Computed values

Within the study of a defect in HSE06 (with r2SCAN+rVV10's lattice and size correction), H in an interstitial position (H$_\text{i}$) in SiSe (No. 14) is found to have a donor level below the CBM (HSE06) of 0.61 eV, an E$_{A}$ − E$_{VBM}$ of the defect (HSE06) of 0.36 eV, a HSE06-calculated depth ΔE of the deepest defect level from the closer of E$_{c}$ and E$_{v}$ of 0.36 eV and a HSE06 formation energy of H_i⁺ at the VBM (H$_{2}$ gas reference) of 1.42 eV.
Within the study of a defect in HSE06 (with r2SCAN's lattice and size correction), B substituting for C (B$_\text{C}$) in AlSi$_{2}$C$_{2}$N (No. 156) is found to have a donor level below the CBM (HSE06) of 2.74 eV, an E$_{A}$ − E$_{VBM}$ of the defect (HSE06) of 1.04 eV and a HSE06-calculated depth ΔE of the deepest defect level from the closer of E$_{c}$ and E$_{v}$ of 1.04 eV.
N vacancy in LiZnN (F-43m) was studied in a hydrogen-like model (on r2SCAN's band mass) (remark: a hydrogen-like estimate), where its donor level below the CBM (HSE06) equals 0.01 eV.
Si substituting for P (Si$_\text{P}$) in Al$_{6}$AsP$_{5}$ (No. 157) was studied in the study of a defect in HSE06 (with r2SCAN+rVV10's lattice and size correction), where its donor level below the CBM (HSE06) equals 2.45 eV, its E$_{A}$ − E$_{VBM}$ of the defect (HSE06) equals 0.65 eV and its HSE06-calculated depth ΔE of the deepest defect level from the closer of E$_{c}$ and E$_{v}$ equals 0.65 eV.
Within the study of a defect in HSE06 (with r2SCAN's lattice and size correction), Sb on Te's site in TeO3 (R-3c) is found to have a donor level below the CBM (HSE06) of 2.70 eV, an E$_{A}$ − E$_{VBM}$ of the defect (HSE06) of 0.82 eV and a HSE06-calculated depth ΔE of the deepest defect level from the closer of E$_{c}$ and E$_{v}$ of 0.82 eV.
H in an interstitial position (H$_\text{i}$) in antifluorite Be$_{2}$C was studied in the study of a defect in HSE06 (with r2SCAN+rVV10's lattice and size correction), where its donor level below the CBM (HSE06) equals 0.44 eV, its E$_{A}$ − E$_{VBM}$ of the defect (HSE06) equals 1.48 eV, its HSE06-calculated depth ΔE of the deepest defect level from the closer of E$_{c}$ and E$_{v}$ equals 0.44 eV and its HSE06 formation energy of H_i⁺ at the VBM (H$_{2}$ gas reference) equals 2.19 eV.
Within the study of a defect in HSE06 (with r2SCAN+rVV10's lattice and size correction), interstitial H in Be4TeSe3 (P3m1) is found to have a donor level below the CBM (HSE06) of 2.49 eV, an E$_{A}$ − E$_{VBM}$ of the defect (HSE06) of 0.44 eV, a HSE06-calculated depth ΔE of the deepest defect level from the closer of E$_{c}$ and E$_{v}$ of 0.44 eV and a HSE06 formation energy of H_i⁺ at the VBM (H$_{2}$ gas reference) of 1.93 eV.
The Se vacancy (V$_\text{Se}$) in AsPSe$_{3}$ (No. 14) was studied in the study of a defect in HSE06 (with r2SCAN+rVV10's lattice and size correction), where its donor level below the CBM (HSE06) equals 2.13 eV, its E$_{A}$ − E$_{VBM}$ of the defect (HSE06) equals 1.88 eV and its HSE06-calculated depth ΔE of the deepest defect level from the closer of E$_{c}$ and E$_{v}$ equals 0.49 eV.
P substituting for S (P$_\text{S}$) in KZnScSeS$_{2}$ (No. 36) was studied in the study of a defect in HSE06 (with r2SCAN's lattice and size correction), where its donor level below the CBM (HSE06) equals 2.39 eV, its E$_{A}$ − E$_{VBM}$ of the defect (HSE06) equals 0.54 eV and its HSE06-calculated depth ΔE of the deepest defect level from the closer of E$_{c}$ and E$_{v}$ equals 0.54 eV.
H in an interstitial position (H$_\text{i}$) in Ba$_{3}$ScSb$_{3}$ (No. 64) was studied in the study of a defect in HSE06 (with r2SCAN+rVV10's lattice and size correction), where its donor level below the CBM (HSE06) equals 0.73 eV, its E$_{A}$ − E$_{VBM}$ of the defect (HSE06) equals 0.61 eV, its HSE06-calculated depth ΔE of the deepest defect level from the closer of E$_{c}$ and E$_{v}$ equals 0.61 eV and its HSE06 formation energy of H_i⁺ at the VBM (H$_{2}$ gas reference) equals 0.61 eV.
The O vacancy (V$_\text{O}$) in LiCaCd$_{3}$InO$_{6}$ (No. 5) was studied in the study of a defect in HSE06 (with r2SCAN's lattice and size correction), where its donor level below the CBM (HSE06) equals 0.17 eV and its ΔE between deepest V$_{anion}$ level and nearest band edge (HSE06) equals 0.24 eV.
Within the study of a defect in HSE06 (with r2SCAN+rVV10's lattice and size correction), H in an interstitial position (H$_\text{i}$) in HgBe$_{7}$Te$_{8}$ (No. 156) is found to have a donor level below the CBM (HSE06) of 1.48 eV, an E$_{A}$ − E$_{VBM}$ of the defect (HSE06) of 0.47 eV, a HSE06-calculated depth ΔE of the deepest defect level from the closer of E$_{c}$ and E$_{v}$ of 0.47 eV and a HSE06 formation energy of H_i⁺ at the VBM (H$_{2}$ gas reference) of 1.61 eV.
Within the study of a defect in HSE06 (with r2SCAN+rVV10's lattice and size correction), H in an interstitial position (H$_\text{i}$) in Li$_{7}$Ag$_{2}$As$_{3}$ (No. 9) is found to have a donor level below the CBM (HSE06) of 1.18 eV, an E$_{A}$ − E$_{VBM}$ of the defect (HSE06) of 0.11 eV, a HSE06-calculated depth ΔE of the deepest defect level from the closer of E$_{c}$ and E$_{v}$ of 0.11 eV and a HSE06 formation energy of H_i⁺ at the VBM (H$_{2}$ gas reference) of 1.58 eV.
Within the study of a defect in HSE06 (with r2SCAN's lattice and size correction), H in an interstitial position (H$_\text{i}$) in CdBe$_{4}$Te$_{5}$ (No. 31) is found to have a donor level below the CBM (HSE06) of 1.43 eV, an E$_{A}$ − E$_{VBM}$ of the defect (HSE06) of 0.39 eV, a HSE06-calculated depth ΔE of the deepest defect level from the closer of E$_{c}$ and E$_{v}$ of 0.39 eV and a HSE06 formation energy of H_i⁺ at the VBM (H$_{2}$ gas reference) of 1.58 eV.
Within the study of a defect in HSE06 (with r2SCAN+rVV10's lattice and size correction), H in an interstitial position (H$_\text{i}$) in LiCaAs (No. 62) is found to have a donor level below the CBM (HSE06) of 1.25 eV, an E$_{A}$ − E$_{VBM}$ of the defect (HSE06) of 0.55 eV, a HSE06-calculated depth ΔE of the deepest defect level from the closer of E$_{c}$ and E$_{v}$ of 0.55 eV and a HSE06 formation energy of H_i⁺ at the VBM (H$_{2}$ gas reference) of 1.07 eV.
N substituting for O (N$_\text{O}$) in Al$_{2}$SnO$_{4}$ (No. 40) was studied in the study of a defect in HSE06 (with r2SCAN's lattice and size correction), where its donor level below the CBM (HSE06) equals 3.72 eV, its E$_{A}$ − E$_{VBM}$ of the defect (HSE06) equals 1.32 eV and its HSE06-calculated depth ΔE of the deepest defect level from the closer of E$_{c}$ and E$_{v}$ equals 1.32 eV.